Q: What does r²SCAN+rVV10 give for aluminum chloride oxide in Pmmn (+1% axial strain in the [100] direction)?
A: The energy difference ΔE with respect to the unstrained lattice is 0.820 meV atom⁻¹ and the tension-positive uniaxial stress is 1.941 GPa.

Q: What does MACE-MPA-0 (machine-learned potential) give for VNbO4 in Cmmm ((100) in-plane biaxial strain of +1%)?
A: The energy difference ΔE with respect to the unstrained lattice is 2.729 meV atom⁻¹ and the direction-averaged in-plane stress σ_ip (positive for tension) is 3.701 GPa.

Q: What does PW91 give for CsRbCd2F6 in Fm-3m (+1% axial strain in the [111] direction)?
A: The energy difference ΔE with respect to the unstrained lattice is 0.255 meV atom⁻¹ and the tension-positive uniaxial stress is 0.425 GPa.

Task: estimate the GGA-PBEsol result for Ba3ZrSn2O9 in P4/mmm (+0.5% axial strain in the [001] direction).
Answer: energy difference ΔE with respect to the unstrained lattice 0.234 meV atom⁻¹ and tension-positive uniaxial stress 1.257 GPa

Task: estimate the GGA-PBEsol result for indium monochloride in Cmcm (-2.4% axial strain in the [010] direction).
Answer: energy difference ΔE with respect to the unstrained lattice 1.253 meV atom⁻¹ and tension-positive uniaxial stress -0.584 GPa

Task: estimate the SCAN result for wurtzite magnesium monoxide ((11-20)-plane biaxial strain: +3%, cell clamped out of plane).
Answer: energy difference ΔE with respect to the unstrained lattice 16.25 meV atom⁻¹ and direction-averaged in-plane stress σ_ip (positive for tension) 7.512 GPa

Task: estimate the PET-OMAD-S+D3(BJ) (machine-learned potential) result for tungsten(IV) sulfide in P6_3/mmc ((0001)-plane biaxial strain: +1.6%, cell clamped out of plane).
Answer: energy difference ΔE with respect to the unstrained lattice 8.436 meV atom⁻¹ and direction-averaged in-plane stress σ_ip (positive for tension) 4.944 GPa

Q: What does CHGNet 0.3.0 (machine-learned potential) give for Li3Ti8O16 in P-4m2 (+3% strain along the [001] axis, no transverse cell relaxation)?
A: The energy difference ΔE with respect to the unstrained lattice is 3.671 meV atom⁻¹ and the tension-positive uniaxial stress is 3.350 GPa.

Q: What does GGA-PBEsol give for ordered Hf0.5Zr0.5O2 in P-4m2 ((110) in-plane biaxial strain of -0.8%)?
A: The energy difference ΔE with respect to the unstrained lattice is 2.211 meV atom⁻¹ and the direction-averaged in-plane stress σ_ip (positive for tension) is -3.663 GPa.

Q: What does DFT-LDA give for carbon in R-3m (-1% axial strain in the [11-20] direction)?
A: The energy difference ΔE with respect to the unstrained lattice is 2.814 meV atom⁻¹ and the tension-positive uniaxial stress is -10.56 GPa.

Task: estimate the PBE+D3(BJ) result for alpha-tin(II) oxide ((001) in-plane biaxial strain of +1.5%).
Answer: energy difference ΔE with respect to the unstrained lattice 3.882 meV atom⁻¹ and direction-averaged in-plane stress σ_ip (positive for tension) 2.345 GPa

Q: What does PET-OMat-S (machine-learned potential) give for NbWMo in Fmm2 (+3.6% biaxial strain in the (001) plane)?
A: The energy difference ΔE with respect to the unstrained lattice is 41.15 meV atom⁻¹ and the direction-averaged in-plane stress σ_ip (positive for tension) is 10.60 GPa.

Task: estimate the r²SCAN result for a 2D form of PtSSe (biaxial strain ε_∥ = -1.5%).
Answer: energy difference ΔE with respect to the unstrained lattice 6.204 meV atom⁻¹ and mean normal membrane stress (tension positive) -1.753 N/m

Task: estimate the optB88-vdW result for YSc2InN4 in I-4m2 ((001) in-plane biaxial strain of +0.75%).
Answer: energy difference ΔE with respect to the unstrained lattice 1.499 meV atom⁻¹ and direction-averaged in-plane stress σ_ip (positive for tension) 2.454 GPa

Task: estimate the PET-OMAD-S (machine-learned potential) result for Ga7AlP3As5 in Cm (-1.5% axial strain in the [001] direction).
Answer: energy difference ΔE with respect to the unstrained lattice 1.583 meV atom⁻¹ and tension-positive uniaxial stress -1.562 GPa

Q: What does GGA-PBEsol give for BaFCl in P4/nmm (-1.5% biaxial strain in the (100) plane, other dimensions held) (remark: doubtful)?
A: The energy difference ΔE with respect to the unstrained lattice is 4.371 meV atom⁻¹.

Q: What does DFT-LDA give for zinc-blende AlP in F-43m (+3.38% shear strain between [110] and [001])?
A: The energy difference ΔE with respect to the unstrained lattice is 4.404 meV atom⁻¹ and the shear stress is 2.080 GPa.

Task: estimate the GFN1-xTB (tight binding) result for InGaPAs in P3m1 ((0001) in-plane biaxial strain of +1%).
Answer: energy difference ΔE with respect to the unstrained lattice 1.836 meV atom⁻¹ and direction-averaged in-plane stress σ_ip (positive for tension) 1.185 GPa

Q: What does rev-vdW-DF2 give for 1T-SnSe2 in P-3m1 (+1.8% shear strain between [1-100] and [0001])?
A: The energy difference ΔE with respect to the unstrained lattice is 0.250 meV atom⁻¹ and the shear stress is 0.164 GPa.

Q: What does AM05 give for strontium hafnium oxide in Imma (+0.5% axial strain in the [100] direction)?
A: The energy difference ΔE with respect to the unstrained lattice is 0.261 meV atom⁻¹ and the tension-positive uniaxial stress is 1.233 GPa.

Task: estimate the GFN1-xTB (tight binding) result for SnSi5 in P3m1 ((0001) in-plane biaxial strain of -2.4%).
Answer: energy difference ΔE with respect to the unstrained lattice 13.53 meV atom⁻¹ and direction-averaged in-plane stress σ_ip (positive for tension) -3.781 GPa

Task: estimate the GGA-PBE result for ilmenite-type zinc metagermanate ((10-10) in-plane biaxial strain of -0.5%).
Answer: energy difference ΔE with respect to the unstrained lattice 0.538 meV atom⁻¹ and direction-averaged in-plane stress σ_ip (positive for tension) -1.437 GPa

Q: What does MACE-MPA-0 (machine-learned potential) give for YScTa2O8 in P2 (+1.5% strain along the [100] axis, no transverse cell relaxation)?
A: The energy difference ΔE with respect to the unstrained lattice is 2.261 meV atom⁻¹ and the tension-positive uniaxial stress is 3.820 GPa.

Q: What does PET-OMat-S+D3(BJ) (machine-learned potential) give for In3Ga5Te3Se5 in P3m1 ((0001) in-plane biaxial strain of -1.5%)?
A: The energy difference ΔE with respect to the unstrained lattice is 3.132 meV atom⁻¹ and the direction-averaged in-plane stress σ_ip (positive for tension) is -1.227 GPa.

Task: estimate the DFT-LDA result for InGa3Se2S2 in P3m1 ((0001) in-plane biaxial strain of +3%).
Answer: energy difference ΔE with respect to the unstrained lattice 14.55 meV atom⁻¹ and direction-averaged in-plane stress σ_ip (positive for tension) 3.179 GPa

Task: estimate the PBE+D3(BJ) result for rock-salt calcium monoselenide (under +2.25% shear between [001] and [110]).
Answer: energy difference ΔE with respect to the unstrained lattice 1.083 meV atom⁻¹ and shear stress 0.609 GPa

Task: estimate the SevenNet-l3i5 (machine-learned potential) result for Ga2InBAs4 in Pm ((001) in-plane biaxial strain of +1.2%).
Answer: energy difference ΔE with respect to the unstrained lattice 1.803 meV atom⁻¹ and direction-averaged in-plane stress σ_ip (positive for tension) 1.067 GPa

Q: What does SevenNet-l3i5+D3(BJ) (machine-learned potential) give for hexagonal cadmium monosulfide ((10-10) in-plane biaxial strain of +2%)?
A: The energy difference ΔE with respect to the unstrained lattice is 4.085 meV atom⁻¹ and the direction-averaged in-plane stress σ_ip (positive for tension) is 1.316 GPa.

Q: What does GFN1-xTB (tight binding) give for beta-carborundum (+2% strain along the [001] axis, no transverse cell relaxation)?
A: The energy difference ΔE with respect to the unstrained lattice is 4.574 meV atom⁻¹ and the tension-positive uniaxial stress is 6.443 GPa.

Q: What does PBEsol+D3 give for SrMgSe2 in R-3m ((0001) in-plane biaxial strain of -1.5%)?
A: The energy difference ΔE with respect to the unstrained lattice is 3.640 meV atom⁻¹ and the direction-averaged in-plane stress σ_ip (positive for tension) is -1.634 GPa.

Task: estimate the GGA-PBEsol result for wurtzite cadmium(II) telluride in P6_3mc ((11-20) in-plane biaxial strain of -2%).
Answer: energy difference ΔE with respect to the unstrained lattice 5.464 meV atom⁻¹ and direction-averaged in-plane stress σ_ip (positive for tension) -1.146 GPa

Task: estimate the GGA-PBE result for MgSnN2 in P3m1 (-3% biaxial strain in the (0001) plane) (remark: doubtful).
Answer: energy difference ΔE with respect to the unstrained lattice 22.23 meV atom⁻¹